Calculated properties

- C13H12N2O2 (#2), external pressure of 1 GPa: HSE06+D3(BJ) (remark: doubtful: the cell isn't fully relaxed; without LO-TO splitting) top zone-centre optical mode 3257 cm⁻¹
- HSF (#19): SCAN+rVV10 calculated band gap 2.6 eV